{"compound": "La₂O₁₂W₃", "space_group": "C2/c", "method": "hybrid DFT (HSE06)", "calculated smallest direct gap [eV]": 5.43, "calculated band gap with SOC [eV]": 5.33}
{"compound": "(001) NNb surface", "space_group": "P4/nmm", "method": "the study of adsorption in HSE06 (starting from r2SCAN's structures)", "H adsorption energy (HSE06) [eV]": -0.11}